Simulation summary

single Rh adatom on suspended single-layer 1H-MoS$_{2}$ containing one S vacancy in its upper face, at 6% biaxial tension, where it lands from above / r2SCAN+rVV10 / Rh Bader charge -0.07 e / Hirshfeld magnetic moment of Rh 0.02 Bohr magnetons / M$_{tot}$ 1 Bohr magnetons / closest Rh–S distance 2.21 angstrom / closest Rh–Mo distance 2.61 angstrom
uncovered (111) face of rhodium, surface Rh atom (bonded to 9 Rh, and to Mo of the adsorbate; 0.1 Å below the adsorbate-free surface's top heavy atom) beside the adsorbed product of the step MoCl5 → MoCl4* + Cl*, coverage 1.01 per nm² / r2SCAN on r2SCAN+rVV10 geometries (remark: the product may have lower forms) / ground-state q$_{Bader}$(Rh) -0.09 e / final-state Bader charge of Rh, including the core-hole charge -0.21 e
rhodium interstitial in amorphous HfO$_{2}$, charge +1, mean over cells / DFT-r2SCAN (remark: a learned potential made the glass) / Bader atomic charge of Rh at the migration starting point 0.53 e / N↑ − N↓ in the initial state of migration 0 Bohr magnetons / d$_{min}$(Rh–X), X = any atom, migration initial state 2.02 angstrom / glass strain energy at the initial minimum of the migration path 1.30 eV